* rock-salt RbCl: revPBE electronic permittivity 2.16 [expt.: electronic permittivity = 2.19]
* BaEr2ZnO5 in Pnma, No. 62: HSE06+D3 electronic permittivity 3.98